- silicon dangling bond (three oxygen neighbors) with added sulfur near the interface between SiO₂ and the polar faces of 4H-SiC, 4.6 Å inside the amorphous SiO₂ layer from interface 1, which it forms with the Si face ((0001)) of 4H-SiC: r²SCAN (remark: one site in one model; a lower structure may be missing; the same calculation in HSE06 missed its lab check) transition level above valence band of 4H-SiC (0/-1) 1.42 eV